Simulation summary

Cd4TeSSe2 in Cm
functional: PBE+D3(BJ)
remark: doubtful: it includes the strain energy of another functional's geometry
ΔH_mix relative to Cd2SSe (Cm) and Cd2TeSe (Cm): 11.89 meV atom⁻¹